{"formula": "CdGaAsS", "sg": "R3m", "case": "-2% biaxial strain parallel to (0001)", "xc": "GGA-PBEsol", "calculated lowest direct band-gap energy E_dir [eV]": 0.523}
{"formula": "Ga3B2As5", "sg": "R3m", "xc": "r²SCAN", "calculated lowest direct band-gap energy E_dir [eV]": 0.307}
{"formula": "MgOF", "sg": "C2/m", "xc": "r²SCAN", "calculated lowest direct band-gap energy E_dir [eV]": 4.686}
{"formula": "1T-titanium disulphide", "case": "uniaxially strained by -1% along [11-20]", "xc": "HSE06+D3(BJ)", "remark": "doubtful", "calculated lowest direct band-gap energy E_dir [eV]": 0.966}
{"formula": "InAl2NAs2", "sg": "I-4m2", "xc": "HSE06", "calculated lowest direct band-gap energy E_dir [eV]": 0.322}
{"formula": "ordered MgS0.5Se0.5", "sg": "P-4m2", "xc": "QSGW", "calculated lowest direct band-gap energy E_dir [eV]": 5.144}
{"formula": "Sn7GeAs8Se8", "sg": "P2", "case": "external pressure of 4 GPa", "xc": "DD-r2SCANH", "calculated lowest direct band-gap energy E_dir [eV]": 1.772}
{"formula": "InAlPAs", "sg": "Pmc21", "xc": "r²SCAN", "calculated lowest direct band-gap energy E_dir [eV]": 1.656}
{"formula": "Cs2Na2SeTe", "sg": "P4mm", "xc": "HSE06", "calculated lowest direct band-gap energy E_dir [eV]": 2.893}
{"formula": "Rb2AuH", "sg": "R-3m", "case": "cell parameters taken from Cs2AuH", "xc": "WC+SOC", "calculated lowest direct band-gap energy E_dir [eV]": 2.133}
{"formula": "InAlB2P4", "sg": "Pmm2", "case": "external pressure of 2.5 GPa", "xc": "GW (G₀W₀@HSE06)", "calculated lowest direct band-gap energy E_dir [eV]": 1.316}
{"formula": "AgIn2PSe2", "sg": "I-4m2", "xc": "HSE06", "calculated lowest direct band-gap energy E_dir [eV]": 0.854}